Calculated properties

[RPBE] Ni-decorated Σ7(321)/[-111] STGB in bcc-W, solute concentration per unit boundary area: 1.06 nm⁻² (remark: the same calculation in r2SCAN missed its lab check): lowest segregation energy E_seg,min with respect to the most stable solute site in bulk W (negative if bound) = -1.23 eV